Calculated properties

1. Al₂Au₂Th (P4/nmm, #129): r2SCAN D(E) averaged from about 0.4 eV below to about 0.4 eV above EF 0.395 states/eV per atom
2. SnZrTiS₆, 2D sheet: rev-vdW-DF2 (remark: doubtful: it includes the strain energy of another functional's geometry) mixing energy relative to isostructural TiSn₂S₆ and TiZr₂S₆ sheets 9.244 meV atom⁻¹
3. Mg4TeO7 (F-43m), Ga substituting for Mg, 1 in 8: PBE+D3(BJ) (remark: doubtful: it includes the strain energy of another functional's geometry) ΔE_sub 0.89 eV
4. CuAl2 (Cmmm), (010) surface, 17.4 Å film: LDA D(E) averaged from about 0.2 eV below to about 0.2 eV above EF 0.340 states/eV per atom
5. Sr4AlGa3Si4H4 (P3m1): HSE06@PBE calculated Eg 0.96 eV
6. Sn₂Au (Fm-3m, #225), (111) surface plane, film 15.4 angstroms in thickness: WC (remark: doubtful: it includes the strain energy of another functional's geometry) surface energy γ 0.49 J/m²
7. SnMgSTe (R3m, #160): LDA heat of formation -0.73 eV per atom
8. RhLaSi₃ (I4mm, #107), (100) surface plane, film 4.2 angstroms in thickness: PBE calculated Eg 0.00 eV [measured: bulk RhLaSi3 (tI10 (BaNiSn3 type), I4mm): band gap 0 eV (a metal, no gap)]
9. Cs₃P₂Cl₉ (P-3m1, #164), V(P)×, simulation box of 28 atoms: PBEsol maximum site-projected spin moment 0.230 μ_B
10. Hg₂MgTe₃ (I-4m2, #119), (100) surface plane, film 6.9 angstroms in thickness: r2SCAN surface energy γ 0.24 J/m²
11. r-Al₂Ti: SCAN calculated Eg 0.00 eV
12. Ga₄In₂As₅N (Cm, #8): PBE D(E) averaged from about 0.4 eV below to about 0.4 eV above EF 0.097 states/eV per atom
13. 2H-silicon carbide (P6₃mc, #186), Sb(Si), 1-in-18 replacement: PBEsol unit-cell parameter a 3.111 Å, length of lattice vector c 5.076 Å, mean distance between the dopant and its 4 nearest neighbours 2.092 Å, volume change per atom 2.697 %
14. NaLiH4N2 (Fdd2): PET-OMAD-S (machine-learned potential) θD from elastic constants 515.5 K
15. AlGaN₂ (Cm, #8), V(N)× (site 4 of 6), simulation box of 36 atoms: PBEsol (remark: doubtful: the moment doesn't fit the electron count, so bands are partly filled on this k-mesh) total spin moment ms of the cell 0.558 μ_B, maximum site-projected spin moment 0.019 μ_B
16. hafnium dioxide (HfO₂) (P4₂/nmc, #137), (100) surface plane, film 8.9 angstroms in thickness: revPBE EA 1.83 eV [measured: HfO2 (phase not stated): electron affinity 2.5 eV]